According to r2SCAN meta-GGA, orthorhombic Pt3 Ru1 (space group Pmmm, orthorhombic) has a density of states within about 0.2 eV of the Fermi level of 1.265 states/eV per atom, a mean Fermi velocity of 3.504 10⁵ m/s, a Drude plasma energy (mean over directions) of 6.404 eV and a resistivity times mean free path, ρλ (mean over directions) of 5.693 10⁻¹⁶ Ω m². According to DFT-LDA, half-Heusler TiRhSb (space group F$\bar{4}$3m, cubic) (remark: without LO-TO splitting) has a highest zone-center phonon of 239 cm-1. At the DFT (PBEsol) level, Rh2AgCu3 (space group P4/mmm) shows a lowest optical phonon at the zone centre (negative if imaginary) of 85.00 cm⁻¹. At the AM05 level, Cd3Al3Sb2AsSe3 (space group Cm) shows an electron effective mass of 0.09 m_e. According to PET-OMAD-S (machine-learned potential), LiO8 (space group Cm) (at 6 GPa) has a volume of 9.2 Å³/atom. At the r2SCAN meta-GGA level, rhombohedral As1 P6 Sb1 (space group R3, rhombohedral) shows a formation energy of 0.09 eV/atom. According to PET-MAD-S 1.6 (machine-learned potential), orthorhombic Cu3 Li1 (space group Pmm2, orthorhombic) has a bulk modulus of 98 GPa. According to DFT (PBEsol), orthorhombic ordered Zn$_{0.75}$Hg$_{0.25}$S$_{0.75}$Te$_{0.25}$ (space group Pmm2, orthorhombic) has a shear modulus (Hill average) of 23.10 GPa, a Young's modulus (Hill average) of 62.04 GPa, a Poisson's ratio (Hill average) of 0.343, a longitudinal speed of sound in a polycrystal of 4.116 km/s, a transverse speed of sound in a polycrystal of 2.013 km/s and an elastic Debye temperature of 238.1 K.